Calculated properties

SevenNet-l3i5 (machine-learned potential) predicts that Mg3Ag4In in R-3m, No. 166 (-0.5% (0001) biaxial strain) has an energy relative to the unstrained cell of 0.247 meV/atom and a mean in-plane stress, positive in tension of -0.425 GPa.
DFT (r2SCAN) gives Ge13Si in R3m, No. 160 (+3% biaxial strain parallel to (10-10), zero out-of-plane strain) an energy relative to the unstrained cell of 21.50 meV/atom and a mean in-plane stress, positive in tension of 4.728 GPa.
DFT (LDA) gives ZrCl3 in P6_3/mcm, No. 193 (ε_[1-100] = +1.5%, uniaxial) an energy relative to the unstrained cell of 0.519 meV/atom and a uniaxial stress, positive in tension of 0.411 GPa.
DFT (PBEsol) predicts that ordered Sn0.5Si4.5C in Cm, No. 8 (ε_[010] = -2%, uniaxial) (remark: doubtful) has an energy relative to the unstrained cell of 3.217 meV/atom.
PET-MAD-S 1.6 (machine-learned potential) predicts that ordered Ga0.5Al0.5N in P3m1, No. 156 (ε_[11-20] = +1%, uniaxial) has an energy relative to the unstrained cell of 1.119 meV/atom and a uniaxial stress, positive in tension of 3.179 GPa.
PET-OMat-S (machine-learned potential) predicts that MnTi2O4 spinel (uniaxially strained by +3% along [001], zero transverse strain) has an energy relative to the unstrained cell of 5.589 meV/atom and a uniaxial stress, positive in tension of 5.340 GPa.
SevenNet-0 (machine-learned potential) gives TaN in P-62m (-1% biaxial strain in the (0001) plane) an energy relative to the unstrained cell of 2.941 meV/atom and a mean in-plane stress, positive in tension of -4.036 GPa.
PET-MAD-S 1.6 (machine-learned potential) predicts that Cd3Se2Te in P3m1 (+3.6% shear strain between [1-100] and [11-20]) has an energy relative to the unstrained cell of 1.967 meV/atom and a shear stress of 0.584 GPa.
PBE+D3(BJ) gives wurtzite ZnTe in P63mc (+1% biaxial strain in the (0001) plane, other dimensions held) an energy relative to the unstrained cell of 2.082 meV/atom and a mean in-plane stress, positive in tension of 1.157 GPa.
optB88-vdW gives RbLiTa2O6 in Pmm2, No. 25 (ε_[100] = +1%, uniaxial) an energy relative to the unstrained cell of 1.308 meV/atom and a uniaxial stress, positive in tension of 3.257 GPa.
Tersoff (force field) gives 6H-SiC (+1.2% (11-20) biaxial strain) an energy relative to the unstrained cell of 4.922 meV/atom and a mean in-plane stress, positive in tension of 6.237 GPa.
MACE-MPA-0 (machine-learned potential) gives Ti3Ta3Al2C4 in P3m1 (+1% biaxial strain in the (10-10) plane) an energy relative to the unstrained cell of 3.189 meV/atom and a mean in-plane stress, positive in tension of 3.914 GPa.